Computed values

orthorhombic Y$_2$Pt$_4$Ga$_3$Si in C222, substitutional lead on the gallium site ($\mathrm{Pb_{Ga}}$) (4-fold site), 1 out of 9 / r²SCAN / unit-cell edge length a: 5.888 angstrom / lattice parameter b: 5.896 angstrom / unit cell dimension c: 10.59 angstrom / average nearest-neighbor distance at the 4-coordinate dopant site: 2.650 angstrom / relative change in volume per atom: 2.241 %
tetragonal La$_5$In$_2$As in I4/mcm, substitutional antimony on the arsenic site ($\mathrm{Sb_{As}}$), 1 out of 4 / r²SCAN / unit-cell edge length a: 8.805 angstrom / unit cell dimension c: 12.88 angstrom / average nearest-neighbor distance at the 10-coordinate dopant site: 3.496 angstrom / relative change in volume per atom: 1.325 %
cubic V$_3$Ni in Pm$\bar{3}$n, substitutional lead on the vanadium site ($\mathrm{Pb_{V}}$), 1 out of 24 / r²SCAN / unit-cell edge length a: 4.673 angstrom / average nearest-neighbor distance at the 14-coordinate dopant site: 2.796 angstrom / relative change in volume per atom: 2.422 %
orthorhombic Pd$_2$P in Cmc2$_1$ / r²SCAN / unit-cell edge length a: 3.324 angstrom / lattice parameter b: 16.71 angstrom / unit cell dimension c: 6.331 angstrom / D$_{calc}$: 9.211 g/cm3 / average distance from each atom to its closest neighbor: 2.383 angstrom / mean P–neighbor distance (6 nearest neighbors): 2.437 angstrom
La$_2$IrGe, slab cut parallel to the (100) plane, thickness ≈ 11 Å, indices referred to the ordered cell / GGA-PBEsol / unit-cell edge length a: 4.163 angstrom / lattice parameter b: 8.451 angstrom / average distance from each atom to its closest neighbor: 2.806 angstrom / thickness d from the bottommost to the topmost atom: 9.305 angstrom
γ-InSe in R3m, Ta substituting for Se (site 2 of 2), 1 in 14 / r2SCAN+D3(BJ) / unit-cell edge length a: 4.064 angstrom / unit cell dimension c: 24.28 angstrom / average nearest-neighbor distance at the 3-coordinate dopant site: 2.600 angstrom / relative change in volume per atom: -2.365 %
orthorhombic Al$_2$SnO$_5$ in Cmcm / r²SCAN / unit-cell edge length a: 3.637 angstrom / lattice parameter b: 9.571 angstrom / unit cell dimension c: 10.06 angstrom
tetragonal Ti$_3$CoZn$_2$ in P4/mmm / r²SCAN (remark: doubtful: the cells may be in different spin or electronic states, so their differences needn't come from the stated change) / unit-cell edge length a: 3.043 angstrom / unit cell dimension c: 9.364 angstrom
HgSb2Se2Cl2 in C2/m / GGA-PBEsol / unit-cell edge length a: 14.09 angstrom / lattice parameter b: 3.923 angstrom / unit cell dimension c: 7.273 angstrom / D$_{calc}$: 5.851 g/cm3 / average distance from each atom to its closest neighbor: 2.793 angstrom / lattice angle β of the conventional cell: 108.2 °
SnB4O7 in Pmn21 / r²SCAN / unit-cell edge length a: 10.89 angstrom / lattice parameter b: 4.455 angstrom / unit cell dimension c: 4.240 angstrom
monoclinic NiAuTe$_4$ in P2/m, substitutional aluminum on the gold site ($\mathrm{Al_{Au}}$), 1 out of 4 / r²SCAN / unit-cell edge length a: 5.327 angstrom / lattice parameter b: 3.984 angstrom / unit cell dimension c: 7.143 angstrom / average nearest-neighbor distance at the 6-coordinate dopant site: 2.767 angstrom / relative change in volume per atom: -3.423 %
monoclinic ordered Ge$_{0.4}$Si$_{0.6}$ in C2/c / HSE / unit-cell edge length a: 12.35 angstrom / lattice parameter b: 5.520 angstrom / unit cell dimension c: 8.731 angstrom / D$_{calc}$: 3.622 g/cm3 / average distance from each atom to its closest neighbor: 2.369 angstrom / lattice angle β of the conventional cell: 135.0 °